Computed values

| crystal | symmetry | case | functional | remark | result |
|---|---|---|---|---|---|
| Ta3Ru12Ga10Ge | Amm2 | (001) slab | the study of adsorption in HSE06+D4 (starting from r²SCAN's structures) | on one of two sides that nearly tie | E_ads of CO (HSE06+D4) -0.42 eV; hydrogen adsorption energy minus CO adsorption energy from HSE06 with the D4 dispersion correction -0.20 eV |
| Li2GaRhTi2O8 | P2_12_12_1 | (010) slab | the study of adsorption in HSE06+D4 (starting from r²SCAN's structures) | - | E_ads of CO (HSE06+D4) -1.80 eV; E_ads of NH3 (HSE06+D4) -1.69 eV; CO adsorption energy minus NH3 adsorption energy using HSE06 with Grimme's D4 dispersion correction -0.11 eV |
| Ca3HfP2Se2 | Cmmm | (021) slab | the study of adsorption in HSE06+D4 (starting from r²SCAN+rVV10's structures) | - | E_ads of CO (HSE06+D4) -0.72 eV |
| AgAlGeS4 | I-4 | (100) slab, slab: large | the study of adsorption in HSE06+D4 (starting from r²SCAN's structures) | - | E_ads of CO (HSE06+D4) -0.48 eV |